At the r²SCAN level, trigonal LiBO$_{2}$ (P3$_{1}$21) shows an E$_{f}$ of -2.4 eV/atom. Measurements on LiBO2 (monoclinic, P21/c) find a formation enthalpy of -1019.2 kJ/mol (298 K).
At the r2SCAN+D4 level, monoclinic COSCl$_{2}$ (P2$_{1}$/c) shows a net spin moment of 0.0 Bohr magnetons per atom.